Calculated properties

| Compound | Symmetry | Theory | Result |
|---|---|---|---|
| CaAuInGa | C2/m | r2SCAN | field gradient Vzz (Au) -8.33 ×10²¹ V/m²; field gradient's asymmetry (Au) 0.94 |
| CaNi₂(O₂)(PO₄)₂ | Fddd | r2SCAN+U | field gradient Vzz (Ca) -0.66 ×10²¹ V/m²; field gradient's asymmetry (Ca) 0.41; quadrupole coupling size (Ca) 0.655 MHz; highest NQR line (Ca) 0.138 MHz; field gradient Vzz (Ni) 12.3 ×10²¹ V/m²; field gradient's asymmetry (Ni) 0.21 |
| HfIr₂ | C2/m | r2SCAN | field gradient Vzz (Hf) 7.95 ×10²¹ V/m²; field gradient's asymmetry (Hf) 0.47; quadrupole coupling size (Hf) 648 MHz; highest NQR line (Hf) 136 MHz |
| Ca2Au3Zn6 | P-62m | r2SCAN | field gradient Vzz (Au) -20.4 ×10²¹ V/m²; field gradient's asymmetry (Au) 0.71 |
| Cr₂CoIr | I4/mmm | r2SCAN | field gradient Vzz (Ir) 6.50 ×10²¹ V/m²; field gradient's asymmetry (Ir) 0.39; quadrupole coupling size (Ir) 128 MHz; highest NQR line (Ir) 65.7 MHz |
| Sr₂MgPt | Cmcm | r2SCAN | field gradient Vzz (Pt) 8.17 ×10²¹ V/m²; field gradient's asymmetry (Pt) 0.29 |
| MnIrSe₄ | P2/m | r2SCAN+rVV10 | field gradient Vzz (Ir) -9.41 ×10²¹ V/m²; field gradient's asymmetry (Ir) 0.36 |
| BaCrOsO₆ | P312 | r2SCAN | field gradient Vzz (Os) -22.7 ×10²¹ V/m²; field gradient's asymmetry (Os) 0.00; quadrupole coupling size (Os) 473 MHz; highest NQR line (Os) 236 MHz |
| YNiIrSi₂ | I4̄m2 | r2SCAN | field gradient Vzz (Ir) -11.0 ×10²¹ V/m²; field gradient's asymmetry (Ir) 0.00; quadrupole coupling size (Ir) 217 MHz; highest NQR line (Ir) 109 MHz; field gradient's asymmetry (Si) 0.31 |
| La₂CoSi₂ | C2/m | r2SCAN | field gradient Vzz (Co) -5.27 ×10²¹ V/m²; field gradient's asymmetry (Co) 0.81; quadrupole coupling size (Co) 53.5 MHz; highest NQR line (Co) 10.7 MHz |
| WIr₂Zn₂ | Cmmm | r2SCAN | field gradient Vzz (Ir) 12.9 ×10²¹ V/m²; field gradient's asymmetry (Ir) 0.30; quadrupole coupling size (Ir) 255 MHz; highest NQR line (Ir) 129 MHz |
| Zr3PdPt2In2Ga | Amm2 | r2SCAN | field gradient Vzz (Pt) 21.9 ×10²¹ V/m²; field gradient's asymmetry (Pt) 0.23 |
| LaPtZnGe₂ | I4̄m2 | r2SCAN | field gradient Vzz (La) -0.46 ×10²¹ V/m²; quadrupole coupling size (La) 2.27 MHz; highest NQR line (La) 0.486 MHz; field gradient Vzz (Pt) -8.16 ×10²¹ V/m²; field gradient's asymmetry (Pt) 0.00 |
| Ta2Ni2Ir | P4/mbm | r2SCAN | field gradient Vzz (Ir) 24.6 ×10²¹ V/m²; field gradient's asymmetry (Ir) 0.00; quadrupole coupling size (Ir) 485 MHz; highest NQR line (Ir) 242 MHz |
| AlV₂O₄ | I4₁/amd | r2SCAN+U | field gradient Vzz (Al) -0.13 ×10²¹ V/m²; quadrupole coupling size (Al) 0.450 MHz; highest NQR line (Al) 0.135 MHz |
| Ni2Pt | Cmcm | r2SCAN | field gradient Vzz (Ni) 1.23 ×10²¹ V/m²; field gradient's asymmetry (Ni) 0.75; quadrupole coupling size (Ni) 4.80 MHz; field gradient Vzz (Pt) -2.58 ×10²¹ V/m²; field gradient's asymmetry (Pt) 0.51 |
| Y₂AuGa₇ | P4mm | r2SCAN | field gradient Vzz (Au) -4.11 ×10²¹ V/m²; field gradient's asymmetry (Au) 0.00; quadrupole coupling size (Au) 54.4 MHz; highest NQR line (Au) 27.2 MHz |
| Pt₆In₂H | Fm3̄m | r2SCAN | field gradient Vzz (Pt) -5.31 ×10²¹ V/m²; field gradient's asymmetry (Pt) 0.00 |
| Zr5Mn4Ir | P4/mmm | r2SCAN | field gradient Vzz (Ir) 1.71 ×10²¹ V/m²; field gradient's asymmetry (Ir) 0.00; quadrupole coupling size (Ir) 33.8 MHz; highest NQR line (Ir) 16.9 MHz |
| YPt₂ZnGa₂ | P3̄m1 | r2SCAN | field gradient Vzz (Pt) 16.1 ×10²¹ V/m²; field gradient's asymmetry (Pt) 0.00 |
| Hf₃NiAu₂Al₃ | P6̄2m | r2SCAN | field gradient Vzz (Au) -18.5 ×10²¹ V/m²; field gradient's asymmetry (Au) 0.00; quadrupole coupling size (Au) 244 MHz; highest NQR line (Au) 122 MHz |
| K₃Os(SO₂)(CN)₄·H₂O | P1̄ | r2SCAN+rVV10 | field gradient Vzz (Os) 37.0 ×10²¹ V/m²; field gradient's asymmetry (Os) 0.99; quadrupole coupling size (Os) 768 MHz; highest NQR line (Os) 443 MHz |
| VNi₆Ir | Amm2 | r2SCAN | field gradient Vzz (Ir) -7.54 ×10²¹ V/m²; field gradient's asymmetry (Ir) 0.66 |
| Pt₂InGa | Pmmn | r2SCAN | field gradient Vzz (Pt) -35.3 ×10²¹ V/m²; field gradient's asymmetry (Pt) 0.06 |